Computed values

A sheet of PdTaNbS6 (+2% biaxial strain in its plane) was studied in PW91, where its D(E) averaged from about 0.2 eV below to about 0.2 eV above EF equals 0.121 states/eV per atom, its strain energy per atom equals 8.781 meV atom⁻¹ and its mean in-plane 2D stress (positive = tensile) equals 2.035 N/m.
Within PBEsol, SrCaCo2O5 (space group Pmmm) (-2.4% biaxial strain in the (001) plane) is found to have a D(E) averaged from about 0.2 eV below to about 0.2 eV above EF of 0.637 states/eV per atom, a spin polarization around the Fermi energy of -86.95 %, a largest atomic spin magnetic moment of 1.967 Bohr magnetons, a strain energy per atom of 13.04 meV atom⁻¹ and an average in-plane stress (σxx + σyy)/2 (tensile > 0) of -7.751 GPa.
hexagonal BiSbS4 (space group P-6m2, no. 187) was studied in PBEsol, where its D(E) averaged from about 0.2 eV below to about 0.2 eV above EF equals 0.629 states/eV per atom.
Within PBEsol, NbMo5 (space group Cmmm) is found to have a D(E) averaged from about 0.2 eV below to about 0.2 eV above EF of 0.523 states/eV per atom.